Simulation summary

r²SCAN gives Y2Au2Sn (Immm) an energy of formation of -0.8 eV per atom. RPA@r2SCAN gives Pt₂Ge (P6₃/mmc) an energy of formation of -0.2 eV per atom. r2SCAN+SOC gives RbK₃Tl₂I₆ (C2) (remark: doubtful: it includes the strain energy of another functional's geometry) an energy of formation of -1.5 eV per atom. MS0 predicts that HfPt2SSe5 (P3m1) (remark: doubtful: it includes the strain energy of another functional's geometry) has an energy of formation of -0.7 eV per atom.